* Co3HfB2(0001) slab (space group P6/mmm), a half-occupied layer of HfB2 termination above 3 Co: DFT (r2SCAN) γ_surf 3.52 J/m²
* PtPdCaGe2(101) slab (space group P4/nmm), a half-occupied layer of Ca termination above PdGe: DFT (r2SCAN) γ_surf 1.01 J/m²
* KTe3O6F(10-11) slab (space group R-3), O termination above Te2O2F: DFT (r2SCAN) γ_surf 0.48 J/m²
* wurtzite CuI(11-20) slab (space group P63mc), CuI termination above CuI: r²SCAN+rVV10 γ_surf 0.26 J/m²
* SiNF(010) slab (space group Pmn21), F termination above Si: r²SCAN+rVV10 γ_surf 0.23 J/m²
* MoNi3 (space group Pmmn), (100) surface, ending in MoNi3 over MoNi3: DFT (r2SCAN) γ_surf 2.50 J/m²
* β-Fe2O5P(001) slab, a half-occupied layer of Fe termination above 2 O: DFT (r2SCAN) γ_surf 0.89 J/m²
* Mg2CaF6(110) slab (space group C2/m), F termination above F and Mg: DFT (r2SCAN) γ_surf 0.59 J/m²
* HfGeO4 (space group I41/a), (110) surface, ending in O over O and HfGe: DFT (r2SCAN) γ_surf 1.67 J/m²
* TcP3(011) slab (space group Pnma), P termination above TcP2: DFT (r2SCAN) γ_surf 1.28 J/m²
* Tl2Fe3S4 (space group Ibam), (101) surface, ending in S over S: DFT (r2SCAN) γ_surf 0.59 J/m²
* IrYF7(100) slab (space group P21/c), F termination above F: DFT (r2SCAN) γ_surf 0.27 J/m²
* CHKN2 (space group P212121), (011) surface, ending in H over NH: r²SCAN+rVV10 γ_surf 0.30 J/m²
* LiBa2N (space group P42/nmc), (001) surface, ending in Li over Ba: r²SCAN+rVV10 γ_surf 0.42 J/m²
* HoS (space group Fm-3m), (110) surface, ending in HoS over HoS: DFT (r2SCAN) γ_surf 1.20 J/m²
* InCu2Gd2(100) slab (space group P4/mbm), Gd termination above Cu: DFT (r2SCAN) γ_surf 1.33 J/m²
* MnZnMgF6(10-10) slab (space group P-31c), a half-occupied layer of Mn2F4 termination above MgZnF4: r²SCAN+U γ_surf 0.85 J/m²
* hollandite-type Cr4KO8(100) slab, a half-occupied layer of K termination above O: DFT (r2SCAN) γ_surf 0.87 J/m²
* HfSr2S4(111) slab (space group Pbam), 2 S termination above Sr: r²SCAN+rVV10 γ_surf 0.63 J/m²
* Cr3Cu2GeS8(10-11) slab (space group R-3m), a half-occupied layer of Cr termination above Cu: DFT (r2SCAN) γ_surf 0.91 J/m²
* K2NaTlO3 (space group P21/c), (010) surface, ending in K over K and NaTlO: DFT (r2SCAN) γ_surf 0.73 J/m²
* TiSnS3 (space group Pnma), (001) surface, ending in S over Sn: r²SCAN+rVV10 γ_surf 0.27 J/m²
* MoY2O6(100) slab (space group P42/mnm), O termination above 2 O: DFT (r2SCAN) γ_surf 0.94 J/m²
* Zn2PdY(021) slab (space group Cmcm), Y termination above Zn: DFT (r2SCAN) γ_surf 1.39 J/m²